Simulation summary

r2SCAN+rVV10 predicts that ThOsC2 (space group Amm2) has an E_form of -0.19 eV/atom.
DFT-r2SCAN gives In2BaP (space group P4/nmm, No. 129) an E_form of -0.68 eV/atom.
DFT-r2SCAN gives ordered Ga0.5Al1.5O3 (space group R3, No. 146) an E_form of -2.99 eV/atom.
DFT-r2SCAN predicts that TiLi2Ge2B2O10 (space group C2, No. 5) has an E_form of -2.38 eV/atom.
rev-vdW-DF2 gives ordered GeI0.5Cl3.5 (space group Pm, No. 6) an E_form of -0.93 eV/atom.
r2SCAN+rVV10 predicts that Ac3La3B2N7 (space group Cm, No. 8) has an E_form of -1.51 eV/atom.
r2SCAN+rVV10 predicts that CdTiB2O6 (space group P-31c, No. 163) has an E_form of -2.62 eV/atom.
DFT-r2SCAN gives SnNaF3 (space group P63mc, No. 186) an E_form of -2.62 eV/atom.
DFT-r2SCAN gives Al4Ni2Li (space group I41/amd, No. 141) an E_form of -0.49 eV/atom.
DFT-r2SCAN gives Ir6GeP2 (space group Immm, No. 71) an E_form of -0.34 eV/atom.
DFT-r2SCAN gives FeTl2IF4 (space group Amm2, No. 38) an E_form of -1.98 eV/atom.
DFT-r2SCAN predicts that Ag3Ba2Ge5 (space group Ibam, No. 72) has an E_form of -0.33 eV/atom.
r2SCAN+D4 gives Nb2Se (space group P4/nmm) an E_form of -0.63 eV/atom.
r2SCAN+rVV10 gives Bi2In3 (space group P-3m1, No. 164) an E_form of 0.02 eV/atom.
DFT-PBEsol gives RbCl (space group F-43m, No. 216) an E_form of -1.88 eV/atom. Measurements on RbCl (Fm-3m) find a formation enthalpy of -430.5 kJ/mol, or -2.231 eV/atom (298 K).
DFT-r2SCAN predicts that Na3Dy2B3O9 (space group Amm2, No. 38) has an E_form of -2.90 eV/atom.